Calculated properties

According to DFT-r2SCAN, ScGa2Y3N6 in C2/m has a mean distance from the Y site to its 6 nearest neighbours of 2.371 Å. At the DFT-PBE level, Sc2YAl2N5 in C2/m shows a mean distance from the Y site to its 6 nearest neighbours of 2.337 Å. According to DFT-PBE, Sc2YAl3N6 in C2/m has a mean distance from the Y site to its 6 nearest neighbours of 2.274 Å. According to DFT-PBE, YAlO3 in C2/m has a mean distance from the Y site to its 6 nearest neighbours of 2.281 Å. At the DFT-PBE level, thortveitite-type Y2Si2O7 shows a mean distance from the Y site to its 6 nearest neighbours of 2.284 Å. According to DFT-PBEsol, Sc2InYN4 in P2/m has a mean distance from the Y site to its 6 nearest neighbours of 2.362 Å. At the DFT-PBEsol level, LuYTa2O8 in P2 shows a mean distance from the Y site to its 6 nearest neighbours of 2.295 Å. At the DFT-PBE level, Sc2YAlN4 in C2/m shows a mean distance from the Y site to its 6 nearest neighbours of 2.338 Å. According to DFT-PBE, Pb2YTaS6 in C2/m has a mean distance from the Y site to its 6 nearest neighbours of 2.709 Å. According to DFT-PBE, YGaO3 in C2/m has a mean distance from the Y site to its 6 nearest neighbours of 2.285 Å. According to DFT-PBEsol, YAlN2 in Pm has a mean distance from the Y site to its 6 nearest neighbours of 2.361 Å. At the DFT-PBE level, ScYN2 in C2/m shows a mean distance from the Y site to its 6 nearest neighbours of 2.402 Å. At the DFT-PBEsol level, Sc4Y3N7 in Cm shows a mean distance from the Y site to its 6 nearest neighbours of 2.358 Å. At the DFT-PBEsol level, Sc4InYN6 in Cm shows a mean distance from the Y site to its 6 nearest neighbours of 2.346 Å.